Simulation summary

α-Zn3P2, at a pressure of 15 GPa
functional: r2SCAN
harmonic mean of the directional hole effective masses: 0.236 m0

RuCuZn2 (space group P42/mmc, tetragonal)
functional: PBEsol
net magnetization: 0.08 μB/atom

CdSnBr6 (space group P-3, trigonal)
functional: LAK
remark: doubtful: it includes the strain energy of another functional's geometry
relative energy vs. R-3 ordering: 12.88 meV per atom

Hg3Cd2S5 (space group R3m)
functional: HSE06
computed minimum direct energy gap: 0.871 eV

ZnO (space group P3m1, trigonal), +2.4% strain along the [11-20] axis, no transverse cell relaxation
functional: DD-RSH-CAM
strong-absorption onset (α = 10 μm⁻¹): 3.308 eV
reflectivity R(λ = 589 nm): 9.979 %
index of refraction n for 589 nm light: 1.923
imaginary part of the refractive index at 589 nm: 0.000
index of refraction n for 193 nm light: 1.853
imaginary part of the refractive index at 193 nm: 0.340
expt.: unstrained ZnO (P63mc): refractive index 2 (visible)

AgBGeS4 (space group I-4, tetragonal)
functional: WC
atomic volume: 19.8 Å³ per atom

PrNi5 (space group P6/mmm, hexagonal), +2.4% biaxial strain parallel to (0001)
functional: PBEsol
(0001) out-of-plane strain: -1.389 %

NbAu3 (space group Pmmn, orthorhombic)
functional: PBEsol
minimum optical phonon frequency ω_min at the Γ point (imaginary modes negative): 61.41 cm^-1

ZrMo2Si3C6 (space group P3m1)
functional: PET-OMat-S (machine-learned potential)
remark: without LO-TO splitting
maximum zone-center phonon frequency (no LO-TO splitting): 795 cm^-1

MoSe2 (space group P-6m2, hexagonal), at a pressure of 2 GPa
functional: DSH
strong-absorption onset (α = 10 μm⁻¹): 2.053 eV
reflectivity R(λ = 589 nm): 41.57 %
index of refraction n for 589 nm light: 4.558
imaginary part of the refractive index at 589 nm: 0.559
index of refraction n for 193 nm light: 1.582
imaginary part of the refractive index at 193 nm: 2.451
expt.: MoSe2 (2H, P63/mmc) at ambient pressure: refractive index 4.83 (at 750 nm, Kramers-Kronig reflectivity)

MoVGaC (space group P-3m1, trigonal)
functional: r²SCAN+rVV10
DOS near EF (about ±0.2 eV): 0.466 states/eV per atom

BaLaTi2O5 (space group P4/mmm, tetragonal)
functional: r2SCAN
K0: 161 GPa

Fe3Pd5 (space group P4/mmm, tetragonal), under uniaxial strain of -2.4% in the [100] direction
functional: MEAM (force field)
atomic volume: 13.9 Å³ per atom

MnNi2As (space group P4/mmm), -2.4% biaxial strain in the (001) plane, other dimensions held
functional: PBEsol+DMFT
computed Eg: 0.00 eV

Ta3Nb2CrC6 (space group P3m1)
functional: SCAN+rVV10
remark: doubtful: it includes the strain energy of another functional's geometry
formation enthalpy: -0.52 eV per atom

CO2 (space group Cmce, orthorhombic)
functional: LDA
computed minimum direct energy gap: 6.929 eV

RbNiO6I (space group P312), at 6 GPa
functional: TASK
effective mass of electrons: 2.82 m0

Pu2Co (space group P-62m)
functional: PBEsol+SOC
DOS near EF (about ±0.2 eV): 3.451 states/eV per atom
highest spin moment of any atom: 4.619 Bohr magnetons
maximum magnitude of the site-projected orbital moment: 2.234 Bohr magnetons

Fe2Cu3Ge (space group P63/mmc)
functional: PBEsol
net magnetization: 0.84 μB/atom

Y2Ge2Te7 (space group C2/m)
functional: HSE06
computed Eg: 0.00 eV

HfTaSi (space group P-62m, hexagonal), cell parameters taken from HfMoSi
functional: r2SCAN
computed Eg: 0.00 eV

In3S4 (space group Cmmm)
functional: PBEsol
DOS near EF (about ±0.2 eV): 0.135 states/eV per atom

Rb2LiCdF6 (space group Fm-3m, cubic), -0.5% biaxial strain parallel to (001)
functional: PBEsol
DOS near EF (about ±0.2 eV): 0.738 states/eV per atom
energy relative to the unstrained structure: 0.290 meV per atom
average in-plane stress (tensile positive): -0.343 GPa

CuIn2Bi (space group R3m, rhombohedral), +2.4% biaxial strain parallel to (0001), zero out-of-plane strain
functional: r2SCAN
average nearest-neighbour interatomic distance: 2.774 Å
distance from bismuth to the closest atom in its first coordination shell: 2.764 Å
maximum first-shell bond length around bismuth: 3.280 Å